First-principles data

Compound, Space group, Case, Method, Remark, Energy of formation [eV]
Y4RuIr2, R-3m, "neutral Y vacancy (7-fold site), 28-atom cell, from the pure elements", HSE06, doubtful: it includes the strain energy of another functional's geometry, 4.41
Pb₇S₂Se₂Te₃, "C2/m, no. 12", "neutral tellurium on the selenium site, 42-atom cell, from the pure elements", HSE06, -, 0.37
rubidium oxide, "R3̄m, no. 166", "neutral vacant rubidium site (site 2 of 2), 24-atom cell, Rb-rich", r2SCAN, doubtful: it includes the strain energy of another functional's geometry, 2.07
La₈SiSb₅, "I4̄, no. 82", "neutral nitrogen interstitial defect, 28-atom cell, from the pure elements", r2SCAN, -, -1.90
MnTe₂S₆, "C2/m, no. 12", "neutral vacant tellurium site, 27-atom cell, from the pure elements", r2SCAN+rVV10, -, 2.13
Sr5BiAs2, I4/mcm, "neutral Sr vacancy (4-fold site), 32-atom cell, from the pure elements", HSE06, doubtful: it includes the strain energy of another functional's geometry, 1.41
SnZn₂Se₄, "P4̄2m, no. 111", "neutral interstitial tin, 28-atom cell, from the pure elements", MACE-MPA-0 (machine-learned potential), -, 1.49
ordered Cd₀.₇₅Zn₀.₂₅Te, "Pmc2₁, no. 26", "neutral copper interstitial defect, 32-atom cell, from the pure elements", r2SCAN, doubtful, 2.01
AlCoFe₇Nb₃, "P3m1, no. 156", "neutral aluminum on the iron site (next to 6 Fe), 36-atom cell, from the pure elements", r2SCAN+rVV10, not the ground state; doubtful: it includes the strain energy of another functional's geometry, -0.90
ordered W₀.₇₅Mo₀.₂₅, "C2/m, no. 12", "neutral vacant tungsten site (site 2 of 3), 32-atom cell, Mo-rich", LDA, doubtful: it includes the strain energy of another functional's geometry, 3.61
ZnNiPdSr, "R3m, no. 160", "neutral palladium on the nickel site, 32-atom cell, from the pure elements", PET-OMat-S (machine-learned potential), -, -0.81
MgNiSi, I4/mmm, "neutral Si-on-Mg antisite, 30-atom cell, from the pure elements", LDA, doubtful: it includes the strain energy of another functional's geometry, 0.59
Ti2C, P-3m1, "neutral C vacancy, 27-atom cell, Ti-rich", HSE06, doubtful: it includes the strain energy of another functional's geometry, 0.69
TiHf₂Si₂, "P4/mbm, no. 127", "neutral vacant silicon site, 30-atom cell, from the pure elements", PBEsol, -, 3.73
CuRuSrO₅, "C2/c, no. 15", "neutral vacant strontium site, 32-atom cell, from the pure elements", HSE06, doubtful: it includes the strain energy of another functional's geometry, 7.86
Ir₃Ca₂Si, "R3̄m, no. 166", "neutral hydrogen interstitial defect, 24-atom cell, from the pure elements", HSE06, doubtful: it includes the strain energy of another functional's geometry, -0.20
BaYCo4P4, P4/mmm, "neutral N interstitial, 40-atom cell, from the pure elements", MACE-MPA-0 (machine-learned potential), -, -0.41
Ga₃In₃As₂Sb₄, "P3m1, no. 156", "neutral interstitial indium, 36-atom cell, from the pure elements", r2SCAN, doubtful, 1.74
SnTi₂ZrS₈, "P3m1, no. 156", "neutral tin on the sulfur site (site 1 of 8), 36-atom cell, from the pure elements", r2SCAN, doubtful: it includes the strain energy of another functional's geometry, 1.73
SnV₂Ti, "P4₂/mmc, no. 131", "neutral tin on the titanium site, 32-atom cell, from the pure elements", OFR2, doubtful: it includes the strain energy of another functional's geometry, 1.04
Ga5Al3N4P4, R3m, "neutral P vacancy (next to 1 Al and 3 Ga), 48-atom cell, from the pure elements", r2SCAN, -, 2.00
Mg₂Ba₂Sb₂O, "P6₃/mmc, no. 194", "neutral vacant antimony site, 42-atom cell, from the pure elements", PBEsol, -, 3.22
GaBAs₂, "Fmm2, no. 42", "neutral gallium on the boron site (site 1 of 2), 32-atom cell, from the pure elements", vdW-DF, doubtful: it includes the strain energy of another functional's geometry, 0.36
InAlPSb, P3m1, "neutral Sb-on-In antisite, 36-atom cell, from the pure elements", r2SCAN, -, 1.54
Al₈Zr₃Y, "R3m, no. 160", "neutral boron interstitial defect, 36-atom cell, from the pure elements", SG4, doubtful: it includes the strain energy of another functional's geometry, 1.86
Pt4Sn, C2/c, "neutral Pt vacancy (11-fold site), 30-atom cell, Pt-rich", PBEsol, -, 1.00
Mn₃ZnO₇, "R3̄, no. 148", "neutral vacant oxygen site (next to 3 Mn), 44-atom cell, from the pure elements", HSE06, not the ground state; doubtful: it includes the strain energy of another functional's geometry, 2.65
SnRhU, "P6̄2m, no. 189", "neutral tin on the uranium site, 27-atom cell, from the pure elements", SevenNet-l3i5 (machine-learned potential), -, 0.21
Al₁₀MgO₁₆, "R3m, no. 160", "neutral magnesium on the aluminum site (site 3 of 6), 27-atom cell, from the pure elements", PBEsol, -, 2.72
Zn₄Cd₃Te₇, "P1, no. 1", "neutral vacant cadmium site (site 3 of 3), 42-atom cell, from the pure elements", rev-vdW-DF2, doubtful: it includes the strain energy of another functional's geometry, 2.16
Nb5S2, P-1, "neutral S-on-Nb antisite (13-fold site), 28-atom cell, Nb-rich", HSE06, doubtful: it includes the strain energy of another functional's geometry, 2.65
Al₆CuAgNi₂, "P3m1, no. 156", "neutral vacant nickel site (site 1 of 2), 40-atom cell, from the pure elements", WC, doubtful: it includes the strain energy of another functional's geometry, 1.96